DFT results

| formula | system | theory | remark | result |
|---|---|---|---|---|
| a single Mo adatom on monolayer WS2 under 1.5% of biaxial tension | - | r²SCAN+rVV10 | this method missed its lab check on barriers; the adatom is metastable, as it's lower once it enters or rearranges the surface; functionals disagree on its spin | Ed (hopping, easiest direction) 0.097 eV |
| the reaction Si3H8* + Br* → SiH3SiH2SiH2* + HBr* on Si-terminated tetragonal MoSi2(112) precovered with 6.5 Br per nm² | 1.24 nm² cell | r²SCAN+rVV10//rev-vdW-DF2 | the same calculation in rev-vdW-DF2 missed its lab check on clean surfaces' barriers; the surface itself rearranges; the layer has a lower arrangement that the search missed; the barrier may be too high, as the path starts above the reactants' lowest state; the layer rearranges into a higher form than its reference, and a lower one may exist | ETS − EIS, with the reactants adsorbed separately as the initial state 2.32 eV |